{"compound": "AbA-BcB-CaC-BcB stacked 4L MoS2", "system": "sites lettered from the bottom, anions in capitals", "method": "HSE06 on r²SCAN+rVV10 geometries", "remark": "not checked against measurements", "ΔV (electrostatic potential averaged over atomic sites, layer 2 − layer 1, counted from the bottom) [mV]": -43.1, "ΔV (electrostatic potential averaged over atomic sites, layer 3 − layer 2, counted from the bottom) [mV]": -50.4, "ΔV (electrostatic potential averaged over atomic sites, layer 4 − layer 3, counted from the bottom) [mV]": 42.1}